amorphous Al2O3 with 7.2 OH/nm², reaction C4H7O2* + H* → C3H8 + CO2* at a full inhibitor layer of butanoic acid (bound by nPrCOOH + OH* → C4H7O2* + H2O; 4.5 per nm²), 1.11 nm² surface unit cell by transition-state theory on HSE06-D3(BJ)//r²SCAN+rVV10 (remark: r2SCAN+rVV10 missed its lab check on layers' densities and losses; a product that is written as adsorbed lies loose; one patch of a glass that a learned potential made; other bonds change too; the loss may only thin the layer; the slab has a lower form; with estimated vibrations) => log10 of the net rate per site in s⁻¹, ignoring competing reactions (150 °C) -18.6, log10 of the net rate per site in s⁻¹, ignoring competing reactions (250 °C) -12.5, log10 of the net rate per site in s⁻¹, ignoring competing reactions (350 °C) -8.4, log10 of the net rate per site in s⁻¹, ignoring competing reactions (450 °C) -5.4
methyl-terminated amorphous SiO2 with residual OH (2.8 Si-CH3 and 1.4 OH per nm²), a model of SiOCH, reaction C-H* + RuO4 → C-(RuO4·H)* at a full inhibitor layer of butyltrihydroxysilane (bound by Si(nBu)(OH)3 → SiC4H11O3* + H*; 2.8 per nm²), less one molecule per cell,, lateral cell area 1.45 nm², under 10 Pa of gas by transition-state theory on HSE06-D3(BJ)//r²SCAN+rVV10 (remark: not checked against measurements; its electronic state is in doubt; one patch of a glass that a learned potential made; the slab may have a lower form; with estimated vibrations) => log10 of the net rate per site in s⁻¹, ignoring competing reactions (150 °C) -6.0, log10 of the net rate per site in s⁻¹, ignoring competing reactions (250 °C) -5.0, log10 of the net rate per site in s⁻¹, ignoring competing reactions (350 °C) -4.3
amorphous Si3N4 with 4.3 NH2 and 4.3 NH per nm², reaction N-H* + Mo(NtBu)2(NMe2)2 → N-Mo(NtBu)2(NMe2)* + HNMe2 (Mo(NtBu)2(NMe2)2 = bis(tert-butylimido)bis(dimethylamido)molybdenum) at a full inhibitor layer of acetylacetone (enol) (bound by Hacac + NH2* → C5H7O2* + NH3; 3.4 per nm²), less one molecule per cell,, 1.16 nm² cell, gas at 10 Pa by transition-state theory on optB88-vdW//r²SCAN+rVV10 (remark: not checked against measurements; crowded by its periodic images; from a constrained structure, not a true saddle; its edge-sharing tetrahedra may be unusually reactive; one patch of a glass that a learned potential made; the slab has a lower form; with estimated vibrations) => log10 of the net rate per site in s⁻¹, ignoring competing reactions (150 °C) -30.9, log10 of the net rate per site in s⁻¹, ignoring competing reactions (250 °C) -26.0, log10 of the net rate per site in s⁻¹, ignoring competing reactions (350 °C) -22.6
pristine Cu(111), reaction CH3S* + H2 → MeSH + H* at a full inhibitor layer of methanethiol (bound by MeSH → CH3S* + ½ H2; 6.1 per nm²), lateral cell area 1.48 nm², under 10 Pa of gas by transition-state theory on r²SCAN+rVV10 (remark: this method missed its lab check on layers' densities and losses; a higher saddle may lie on the way) => log10 of the net rate per site in s⁻¹, ignoring competing reactions (150 °C) -8.2, log10 of the net rate per site in s⁻¹, ignoring competing reactions (250 °C) -6.1, log10 of the net rate per site in s⁻¹, ignoring competing reactions (350 °C) -4.7, log10 of the net rate per site in s⁻¹, ignoring competing reactions (450 °C) -3.7
pristine W(110), reaction MoCl5 → MoCl5* (between the inhibitors) at a full inhibitor layer of C6H6 (bound by C6H6 → C6H5* + ½ H2; 2.7 per nm²), lateral cell area 1.48 nm², under 10 Pa of gas by transition-state theory on r²SCAN+rVV10 (remark: not checked against measurements; each molecule is taken to wait as the bound ion; from a constrained structure, not a true saddle; the adsorbed precursor is ionized, so this holds only at about one per cell; the inhibitors move aside, over an unknown barrier; the product can fall back, so it assumes a further step that takes 1 s; the top may be a constrained point on the way into the layer; with estimated vibrations) => log10 of the net rate per site in s⁻¹, ignoring competing reactions (250 °C) 0.6, log10 of the net rate per site in s⁻¹, ignoring competing reactions (400 °C) -0.1, log10 of the net rate per site in s⁻¹, ignoring competing reactions (550 °C) -2.4
a-HfO2 (6.7 OH/nm²) after dissociative adsorption of MoOCl4 into MoOCl3* and Cl*, reaction MoOCl3* + H2 → MoHCl3(OH)* (with further changes of bonds), lateral cell area 1.19 nm², under 10 Pa of gas by transition-state theory on ωB97M-V//r²SCAN+rVV10 (remark: not checked against measurements; one patch of a glass that a learned potential made; other bonds change too; the precursor's own reaction is doubtful; the product can fall back, so it assumes a further step that takes 1 s; the reference surface relaxed to a lower form; with estimated vibrations) => log10 of the net rate per site in s⁻¹, ignoring competing reactions (150 °C) -21.5, log10 of the net rate per site in s⁻¹, ignoring competing reactions (250 °C) -16.9, log10 of the net rate per site in s⁻¹, ignoring competing reactions (350 °C) -13.8, log10 of the net rate per site in s⁻¹, ignoring competing reactions (450 °C) -11.8
pristine Ru(0001), reaction [S]* + Hf(NMe2)4 → NMe2* + [S]Hf(NMe2)3* (Hf(NMe2)4 = tetrakis(dimethylamido)hafnium) at a full inhibitor layer of benzenethiol (bound by PhSH → C6H5* + S* + ½ H2; 1.9 per nm²), lateral cell area 1.57 nm², under 10 Pa of gas by transition-state theory on rev-vdW-DF2//r²SCAN+rVV10 (remark: not checked against measurements; from a constrained structure, not a true saddle; the product can fall back, so it assumes a further step that takes 1 s; with estimated vibrations) => log10 of the net rate per site in s⁻¹, ignoring competing reactions (150 °C) -30.1, log10 of the net rate per site in s⁻¹, ignoring competing reactions (250 °C) -28.2, log10 of the net rate per site in s⁻¹, ignoring competing reactions (350 °C) -26.8